DFT results

Hg4SSe2Te (space group P3m1) by SevenNet-0 (machine-learned potential) (remark: without LO-TO splitting) => highest optical phonon frequency at Γ 234 1/cm